Computed values

compound, space group, theory, result
Sr2BeSb2 (strontium beryllium antimonide), Ibam, "a calculation of masses (PBEsol's bands fitted to HSE06's, without spin-orbit coupling)", assured HSE06 electron DOS effective mass 0.76 mₑ
GeSe2Zn, P3m1, "a calculation of masses (PBEsol's bands fitted to HSE06's, with spin-orbit coupling)", assured HSE06 electron DOS effective mass 0.60 mₑ
orthorhombic ITl, -, "a calculation of masses (PBEsol's bands fitted to HSE06's, with spin-orbit coupling)", assured HSE06 electron DOS effective mass 0.66 mₑ
LiSSi5, P-3m1, "a calculation of masses (PBEsol's bands fitted to HSE06's, without spin-orbit coupling)", assured HSE06 electron DOS effective mass 2.16 mₑ
CaGe2As2S2, P-3m1, "a calculation of masses (PBEsol's bands fitted to HSE06's, without spin-orbit coupling)", assured HSE06 electron DOS effective mass 0.14 mₑ; limited electron m*_DOS (HSE06) 0.14 mₑ
AlIMgTe2, P3m1, "a calculation of masses (PBEsol's bands fitted to HSE06's, with spin-orbit coupling)", assured HSE06 electron DOS effective mass 0.35 mₑ
RaBaZnN2 (radium barium zinc nitride), C2/m, HSE06, assured HSE06 electron DOS effective mass 1.52 mₑ; N_v*K* for holes (HSE06) 2; density of states effective mass of holes calculated with the HSE06 hybrid functional 2.32 mₑ; smallest eigenvalue of the HSE06 hole effective mass tensor 0.77 mₑ; HSE06 hole effective mass along the heaviest direction 4.30 mₑ; minimum same-k energy spacing between the topmost valence band and the next near the valence band maximum in HSE06 0.08 eV
SSeZr, P-3m1, "a calculation of masses (PBEsol's bands fitted to HSE06's, without spin-orbit coupling)", assured HSE06 electron DOS effective mass 1.96 mₑ
LiSSi, P-3m1, "a calculation of masses (PBEsol's bands fitted to HSE06's, without spin-orbit coupling)", assured HSE06 electron DOS effective mass 0.41 mₑ
Ra2ZnN2, I4/mmm, HSE06, assured HSE06 electron DOS effective mass 0.27 mₑ; N_v*K* for holes (HSE06) 3.3; density of states effective mass of holes calculated with the HSE06 hybrid functional 1.78 mₑ; smallest eigenvalue of the HSE06 hole effective mass tensor 0.56 mₑ; HSE06 hole effective mass along the heaviest direction 7.94 mₑ; minimum same-k energy spacing between the topmost valence band and the next near the valence band maximum in HSE06 0.37 eV
SiAsH, P3m1, "a calculation of masses (PBEsol's bands fitted to HSE06's, with spin-orbit coupling)", assured HSE06 electron DOS effective mass 1.05 mₑ